We ran WC on HfTiVN₃ (P3m1, #156) (+1.6% (101̄0) biaxial strain) and found that its density of states within about 0.2 eV of the Fermi level is 0.508 states/eV per atom.